DFT results

Calculations on tetragonal Na2HfBrI5 in I4mm with PBEsol yield a ΔE_f of -1.2 eV per atom.
With OFR2, we obtain for orthorhombic indium silver antimonide (InAg2Sb) in Pmmm (remark: doubtful: it relaxed to a cell whose proportions differ from the given one's by over 8%) a ΔE_f of 0.1 eV per atom.